Calculated properties

Task: estimate the rVV10 result for Ca2LaN2 (R-3m).
Answer: DOS within ~0.2 eV of E$_{F}$ 0.194 states/eV per atom, Hill shear modulus 17.37 GPa, VRH-averaged elastic modulus E 46.48 GPa, C11 130.2 GPa, C12 38.20 GPa and C13 13.10 GPa

Q: What does TM give for tetragonal Pt$_{3}$Cu (#139)?
A: The DOS within ~0.2 eV of E$_{F}$ is 1.249 states/eV per atom and the average v$_{F}$ is 2.593 10⁵ m/s.

Task: estimate the LDA result for silver (Ag) (uniaxially strained by -1% along [110]).
Answer: DOS within ~0.2 eV of E$_{F}$ 0.255 states/eV per atom, average v$_{F}$ 14.40 10⁵ m/s, Drude ħω_p (rms average over x, y and z) 9.408 eV, directionally averaged resistivity–mean free path product 8.101 10⁻¹⁶ Ω m², E(ε) − E(0) 0.417 meV atom⁻¹ and uniaxial stress (tension positive) -1.095 GPa
Measurements on unstrained Ag (Fm-3m) find a plasma energy of 9.2 eV (optical constants).

Task: estimate the r²SCAN+rVV10 result for monoclinic sodium ozonide (NaO$_{3}$) (#4) (+1% [001] uniaxial strain, lateral dimensions fixed).
Answer: DOS within ~0.2 eV of E$_{F}$ 1.127 states/eV per atom, E(ε) − E(0) 0.229 meV atom⁻¹ and uniaxial stress (tension positive) 0.436 GPa

Q: What does HISS give for orthorhombic LaInSb$_{2}$Te$_{6}$ (#44) (remark: doubtful)?
A: The DOS within ~0.2 eV of E$_{F}$ is 0.294 states/eV per atom.

Q: What does LDA give for tetragonal Hf$_{3}$NbCN$_{3}$ (#107)?
A: The DOS within ~0.2 eV of E$_{F}$ is 0.274 states/eV per atom.

Task: estimate the r2SCAN result for CuIn (P63/mmc) (-3% uniaxial strain along [1-100]).
Answer: DOS within ~0.2 eV of E$_{F}$ 0.412 states/eV per atom, average v$_{F}$ 10.60 10⁵ m/s, E(ε) − E(0) 2.074 meV atom⁻¹ and uniaxial stress (tension positive) -1.075 GPa

Task: estimate the revTPSS result for rutile-type tungsten dioxide (biaxial ε$_{∥}$ = +1%, (100) plane).
Answer: DOS within ~0.2 eV of E$_{F}$ 0.260 states/eV per atom

Task: estimate the LAK result for orthorhombic Si$_{2}$Te (#63) (under 2 GPa).
Answer: DOS within ~0.2 eV of E$_{F}$ 0.064 states/eV per atom

Q: What does mBEEF give for tetragonal Co$_{2}$NiAl (#123)?
A: The DOS within ~0.2 eV of E$_{F}$ is 0.468 states/eV per atom, the average v$_{F}$ is 3.056 10⁵ m/s, the degree of spin polarisation around E$_{F}$ is -53.98 % and the highest spin magnetic moment among all atomic sites is 1.597 μ_B.

Q: What does HSE06 give for WCuAl (Fmmm)?
A: The DOS within ~0.2 eV of E$_{F}$ is 0.286 states/eV per atom.

Task: estimate the HISS result for MgPtZn (Amm2).
Answer: DOS within ~0.2 eV of E$_{F}$ 0.207 states/eV per atom

Task: estimate the LDA result for cubic ZrAgPdAl (#216).
Answer: DOS within ~0.2 eV of E$_{F}$ 0.401 states/eV per atom and average v$_{F}$ 4.776 10⁵ m/s

Q: What does HSE06 give for monoclinic MgSnZn$_{2}$Te$_{4}$ (#12)?
A: The DOS within ~0.2 eV of E$_{F}$ is 0.092 states/eV per atom, the Hill shear modulus is 24.24 GPa, the VRH-averaged elastic modulus E is 63.13 GPa, the Poisson's ratio (Hill) is 0.302, the longitudinal sound velocity v$_{l}$ (polycrystalline) is 3.708 km s⁻¹ and the transverse sound velocity v$_{t}$ of the polycrystalline aggregate is 1.974 km s⁻¹.

Q: What does PBEsol give for CeFeGe3 (I4mm) (remark: doubtful: the average over energy may be far from the value at the Fermi level itself, and can even change the other way)?
A: The DOS within ~0.2 eV of E$_{F}$ is 1.083 states/eV per atom.

Task: estimate the HSE06 result for hexagonal TaAl$_{2}$ (#191).
Answer: DOS within ~0.2 eV of E$_{F}$ 0.546 states/eV per atom and average v$_{F}$ 4.581 10⁵ m/s

Task: estimate the r2SCAN result for rhombohedral In$_{4}$GaAsBi$_{4}$ (#160).
Answer: DOS within ~0.2 eV of E$_{F}$ 0.070 states/eV per atom

Task: estimate the PBEsol result for VFeCoZn (F-43m).
Answer: DOS within ~0.2 eV of E$_{F}$ 0.302 states/eV per atom, average v$_{F}$ 1.955 10⁵ m/s, Hill shear modulus 109.1 GPa, VRH-averaged elastic modulus E 283.4 GPa, C11 345.3 GPa and C12 180.4 GPa

Q: What does vdW-DF2 give for orthorhombic RuRh$_{3}$ (#65)?
A: The DOS within ~0.2 eV of E$_{F}$ is 1.534 states/eV per atom and the average v$_{F}$ is 4.111 10⁵ m/s.

Task: estimate the SCAN result for rhombohedral HfCoNiSi$_{3}$ (#160).
Answer: DOS within ~0.2 eV of E$_{F}$ 0.322 states/eV per atom

Task: estimate the HISS result for cubic Co$_{2}$AlSi (#225).
Answer: DOS within ~0.2 eV of E$_{F}$ 0.183 states/eV per atom, degree of spin polarisation around E$_{F}$ 20.40 %, Hill shear modulus 118.8 GPa, VRH-averaged elastic modulus E 300.4 GPa, C11 352.4 GPa and C12 142.4 GPa

Q: What does r²SCAN+rVV10 give for tetragonal HfPt$_{2}$B$_{2}$ (#139)?
A: The DOS within ~0.2 eV of E$_{F}$ is 0.303 states/eV per atom.

Task: estimate the PBEsol result for trigonal Zr$_{3}$C$_{2}$N (#164).
Answer: DOS within ~0.2 eV of E$_{F}$ 0.181 states/eV per atom, Hill shear modulus 183.4 GPa, VRH-averaged elastic modulus E 440.7 GPa, C11 487.4 GPa, C12 123.0 GPa and C13 131.3 GPa

Task: estimate the HSE06 result for monoclinic Pt$_{2}$AgAu (#10) ((001) plane strained biaxially by +2%, remaining dimensions unchanged).
Answer: DOS within ~0.2 eV of E$_{F}$ 0.359 states/eV per atom, average v$_{F}$ 8.113 10⁵ m/s, E(ε) − E(0) 17.29 meV atom⁻¹ and average in-plane stress (tensile positive) 7.890 GPa